Calculated properties

## Cl6 Pd1 Tl2 (111) surface [Fm-3m, #225], thickness t = 11.2 Å
GGA-PBEsol results
calculated band gap: 1.04 eV

## Mg2 Sn2 Sr1 (100) surface [P4/nmm, #129], thickness t = 9.5 Å
LDA results
calculated band gap: 0.00 eV

## Ge1 Hg1 Rb2 Se4 (100) surface [I-4, #82], thickness t = 15.5 Å
N12-SX results
calculated band gap: 2.20 eV

## Rh2 Sc7 Se2, slab model of the (010) surface, approximately 14 Å thick, indexed in the ordered unit cell, with Ru on the outermost Rh sites
GGA-PBEsol results
calculated band gap: 0.00 eV

## YNiGe2 [Cmcm], (001) surface, 6.2 Å film
LDA results
calculated band gap: 0.00 eV

## Mn3Fe9Co2Ni [Cm]
GGA-PBEsol results
remark: doubtful
calculated band gap: 0.00 eV

## Cu1 Ni4 Pt4 [I4/mmm, #139]
LDA results
calculated band gap: 0.00 eV

## TiCo6Sn6 [P6/mmm]
PBEsol+DMFT results
calculated band gap: 0.00 eV

## Ag1 Al1 Zr1 [P6_3/mmc, #194]
MS0 results
calculated band gap: 0.00 eV

## Ag1 Ca1 Cu2 Ni2 [Imm2, #44]
PBEsol+DMFT results
calculated band gap: 0.00 eV

## altaite (lead monotelluride)
HSE results
calculated band gap: 1.19 eV
expt.: band gap = 0.29 eV (NaCl type, at L)

## Hg2STe [I-42d], (110) surface, 6.6 Å film
N12-SX results
calculated band gap: 1.50 eV

## Cu1 O4 U1 [P2_1/c, #14]
GGA-PBEsol results
calculated band gap: 0.00 eV

## Pd7 Pt2 (10-10) surface [P-62m, #189], thickness t = 13.1 Å
HSE results
calculated band gap: 0.00 eV

## Co1 Mn1 O4 [Imma, #74]
PBEsol+DMFT results
calculated band gap: 0.00 eV

## In2GaTe3 [C2/m], (100) surface, 6.4 Å film
r²SCAN results
calculated band gap: 0.00 eV

## Hf3 Ir10 Ta3 [P2/m, #10]
LDA results
calculated band gap: 0.00 eV

## Fe7 Ta6 (10-11) surface [R-3m, #166], thickness t = 12.3 Å
r²SCAN results
calculated band gap: 0.00 eV

## Ir4 Ru1 (100) surface [I4/m, #87], thickness t = 12.1 Å
LDA results
calculated band gap: 0.00 eV

## Al2 Ru3 Ti1, slab model of the (010) surface, roughly 13 Å in thickness, a {110} face of the cubic parent, outermost aluminum substituted with germanium
WC results
calculated band gap: 0.00 eV

## CsAlSe2 [C2/c], (001) surface, 11.1 Å film
HSE results
calculated band gap: 3.51 eV

## Cu1 Ni2 Sn4 (10-11) surface [R-3m, #166], thickness t = 10.7 Å
HSE results
calculated band gap: 0.00 eV

## Ti2Te [I4/mmm], (110) surface, 12.3 Å film
HSE results
calculated band gap: 0.00 eV

## H8 Hf1 Se4 Zr3 [R3m, #160]
GW (G0W0@PBEsol) results
calculated band gap: 1.06 eV